Formula	Case	Method	Remark	Activation barrier (from the adsorbed state) [eV]	Transition-state energy (relative to the separated reactants) [eV]	Reverse barrier (from the adsorbed products) [eV]	Overall barrier (largest rise from any state to a later one, desorption included) [eV]
(101)-oriented alpha-cristobalite SiO2 with a silanol number of 4.9 OH/nm2 (all single silanols)	reaction O-B(OiPr)2* + H2O → O-B(OH)(OiPr)* + iPrOH (co-reactant's ligand exchange; following O-H* + B(OiPr)3 → O-B(OiPr)2* + iPrOH; the grafted B is bonded to one O of the surface), 1.63 nm² supercell	HSE06-D3(BJ)//r2SCAN+rVV10 with a ωB97M-V cluster correction	r2SCAN+rVV10 missed its lab check on barriers	0.87	0.27	0.61	1.15